Simulation summary

- Sn4PSe3 (space group I4/mmm), (100) surface, 11.6 Å film: DFT-LDA DOS near EF (about ±0.2 eV) 0.387 states/eV per atom
- Cu2GeS2Te (space group Imm2), (100) face, film thickness 3.9 Å: HSEsol electron affinity 4.11 eV